Simulation summary

With DFT-r2SCAN, we obtain for α-Mg a bulk resistivity at room temperature of 4 μΩ cm. When it is measured, the resistivity is 4.35 μΩ cm (hcp, 293 K). Calculations on antiperovskite La₃AlN with DFT-PBEsol yield a bulk resistivity at room temperature of 32 μΩ cm.